compound; case; functional; remark; result
amorphous phase of InGaZnO4 (3 K/ps quench); "O atom (bonded to 1 In and 3 Zn; 2.48 Å from the defect) at an O vacancy holding one H (charge -1; as H on metal; the missing O was bonded to 2 In and 2 Zn; nearest metals In at 1.7 Å, Zn at 1.9 Å, In at 2.1 Å, Zn at 2.4 Å and Ga at 3.4 Å)"; LAK on r2SCAN geometries; "such values missed their lab check; a learned potential made the glass; it may ionize in a larger cell; metals trap two of the electrons, and in HSE06 such forms are almost never as stable as charge +1"; nuclear quadrupole coupling constant C_Q of ¹⁷O -3.28 MHz
transfer of one nitrogen atom from N2O* to the surface, leaving NO*, on Ir(111) initially covered with 1.9 Cp rings/nm²; simulation cell of 1.61 nm² in the surface plane; rev-vdW-DF2; "this method missed its lab check on clean surfaces' barriers; the layer has a lower arrangement that the search missed; the barrier may be too high, as the path starts above the reactants' lowest state; counts from the reactant's rearranged layer; the top may be too high, as its layer is in a higher form than the reactant's"; "reverse reaction barrier with respect to separately adsorbed products 1.75 eV; apparent activation barrier, referenced to the gas-phase reactant -0.16 eV"
amorphous 2:3:1 indium-gallium-zinc oxide; "Ga atom (bonded to 5 O; to 4 O without the defect; 3.88 Å from the defect) at an O vacancy with one H 3.9 Å away (charge -1; as H on metal; the missing O was bonded to 1 In, 2 Ga and 1 Zn; the metals nearest to the vacant site are Zn at 1.5 Å, Ga at 1.8 Å, Ga at 2.1 Å, Zn at 2.6 Å and In at 3.6 Å)"; r2SCAN; "not checked against measurements; a learned potential made the glass; metals trap two of the electrons, and in HSE06 such forms are almost never as stable as charge +1; without the cell's charged background, about 0.2 eV higher per unit of positive charge; with the core hole its sign may differ"; "ΔEB(Ga 1s, initial state) with respect to the pristine-film Ga average -0.09 eV; change in the atom's initial-state Ga 1s binding energy on introducing the defect -0.08 eV"
elementary step AlI3* → AlI2* + I* on the Al termination of Al3Ta(110) at 8.6 nm⁻² Cl precoverage; simulation cell of 1.4 nm² in the surface plane; harmonic transition-state theory on optB88-vdW//rev-vdW-DF2; "the same calculation in rev-vdW-DF2 missed its lab check on clean surfaces' barriers; the layer has a lower arrangement that the search missed; the surface itself rearranges; counts from the reactant's rearranged layer; may include a further rebuilding of the surface; may be too fast, as any rise to the separated fragments isn't counted"; common logarithm of the reaction probability per surface collision from the gas phase at 300 °C, layer blocking not included -7.4